Calculated properties

| formula | case | functional | remark | share of the CBM partial charge density in layer 1 from the bottom [%] | share of the CBM partial charge density in layer 2 from the bottom [%] | share of the CBM partial charge density in layer 3 from the bottom [%] | share of the CBM partial charge density in layer 4 from the bottom [%] |
|---|---|---|---|---|---|---|---|
| a 4-layer stack of H-MoTe2 in AbA BcB CbC BaB stacking | sites lettered from the bottom, anions in capitals | r2SCAN+rVV10 | not checked against measurements | 20 | 38 | 34 | 8 |
| vdW stack of 4 MoSe2 monolayers in AbA/BcB/AbA/BaB registry | stacking sequence read from the bottom up, capital letters denote anions | rev-vdW-DF2 with spin-orbit coupling | not checked against measurements | 11 | 26 | 43 | 20 |